## Mn4CrF10 (R-3m)
HSE06 results
theoretical minimum direct band gap: 2.93 eV